{"formula": "InVBr2F", "sg": "P4/mmm", "xc": "r2SCAN+U", "average spin moment per V atom including induced moments [μ_B]": 3}
{"formula": "BaPd2F11", "sg": "I4/mcm", "xc": "r²SCAN", "average spin moment per Pd atom including induced moments [μ_B]": 0.49}
{"formula": "IrO(Se2O5)(SeO3)", "sg": "Cc", "xc": "r2SCAN+rVV10", "average spin moment per Ir atom including induced moments [μ_B]": 1}
{"formula": "Ba3PtO5", "sg": "P4/mbm", "xc": "r²SCAN", "average spin moment per Pt atom including induced moments [μ_B]": 1.99}
{"formula": "Fr3KHg2F9", "sg": "P-3m1", "xc": "r²SCAN", "average spin moment per Hg atom including induced moments [μ_B]": 0.35}
{"formula": "HfCoGe", "sg": "Pnma", "xc": "r²SCAN", "average spin moment per Co atom including induced moments [μ_B]": 0.92}
{"formula": "VMoCo6", "sg": "P-6m2", "xc": "r²SCAN", "average spin moment per V atom including induced moments [μ_B]": 0.94}
{"formula": "KFe(SO4)2", "sg": "C2/m", "xc": "r2SCAN+U", "average spin moment per Fe atom including induced moments [μ_B]": 5}
{"formula": "double perovskite Gd2MgTiO6", "xc": "r²SCAN", "average spin moment per Gd atom including induced moments [μ_B]": 7}
{"formula": "RbFeMo2O8", "sg": "P-3", "xc": "r2SCAN+U", "average spin moment per Fe atom including induced moments [μ_B]": 5}
{"formula": "Fr2KCdF6", "sg": "Fm-3m", "xc": "r²SCAN", "average spin moment per Cd atom including induced moments [μ_B]": 0.33, "average spin moment per F atom including induced moments [μ_B]": 0.11}
{"formula": "CaNi2(PO4)2", "sg": "R-3", "xc": "r2SCAN+U", "average spin moment per Ni atom including induced moments [μ_B]": 2}
{"formula": "Li2CuCl4", "sg": "C2/m", "xc": "r2SCAN+U", "average spin moment per Cu atom including induced moments [μ_B]": 1}
{"formula": "V2CoRh3", "sg": "Cmmm", "xc": "r²SCAN", "average spin moment per V atom including induced moments [μ_B]": 0.91, "average spin moment per Co atom including induced moments [μ_B]": 1.6}
{"formula": "PdGaF5", "sg": "Immm", "xc": "r²SCAN", "average spin moment per Pd atom including induced moments [μ_B]": 2}
{"formula": "Na2AgPdBr6", "sg": "P1", "xc": "r²SCAN", "average spin moment per Pd atom including induced moments [μ_B]": 0.99}
{"formula": "ZrVO4", "sg": "C2/m", "xc": "r2SCAN+U", "average spin moment per V atom including induced moments [μ_B]": 1}
{"formula": "CaAg(SeO3)2", "sg": "C2/c", "xc": "r²SCAN", "average spin moment per Ag atom including induced moments [μ_B]": 1}
{"formula": "Na4LiCoF8", "sg": "Cmmm", "xc": "r2SCAN+U", "average spin moment per Co atom including induced moments [μ_B]": 4}
{"formula": "ZnFeF5·2H2O", "sg": "Imma", "xc": "r2SCAN+U", "average spin moment per Fe atom including induced moments [μ_B]": 5}
{"formula": "La2CoRuO8", "sg": "P-1", "xc": "r2SCAN+U", "average spin moment per Co atom including induced moments [μ_B]": 2, "average spin moment per Ru atom including induced moments [μ_B]": 1}
{"formula": "Bi5Ru2O12", "sg": "C2/m", "xc": "r²SCAN", "average spin moment per Ru atom including induced moments [μ_B]": 2.25}
{"formula": "CoSnF6", "sg": "R-3", "xc": "r2SCAN+U", "average spin moment per Co atom including induced moments [μ_B]": 3}
{"formula": "ScOsO4", "sg": "P2_1/c", "xc": "r²SCAN", "average spin moment per Os atom including induced moments [μ_B]": 2.51}